Calculated properties

rev-vdW-DF2 gives a bilayer of α-In2Se3 (fourfold side up) on α-In2Se3 (fourfold side down) midway between AbBcA BaCcB and AbBcA CbAaC stacking (site order: bottom to top, uppercase = anion) (remark: not checked against measurements; a layer's own planes slip at some shifts, so it may keep its form only by symmetry; sensitive to the choice of valence shells) a stacking energy with respect to AbBcA BaCcB of 23.88 meV per unit cell and an interlayer separation measured between the facing planes of atoms of 3.077 angstrom.